Calculated properties

| Compound | Symmetry | Method | Density of states within about 0.4 eV of the Fermi level [states/eV per atom] | Spin polarisation near the Fermi level [%] | Largest spin moment on one atom [μB] |
|---|---|---|---|---|---|
| CoAg | R3̄m | PBEsol | 1.126 | -73.22 | 1.772 |